First-principles data

[r2SCAN+rVV10 with HSE06 band edges] C21H14BrClN2 [P-1, #2], Se dopant on a Cl site: ZPL energy for hole capture by the -1 charge state = 2.27 eV, relaxation energy for hole capture in charge state -1 = 0.13 eV, mean phonon energy of the q → q + 1 hole-capture transition with q = -1 = 81 meV, classical hole capture barrier (q = -1) = 8.44 eV, emission peak energy for radiative hole capture in charge state -1 = 2.13 eV, PL FWHM (300 K, hole capture, initial charge -1) = 0.26 eV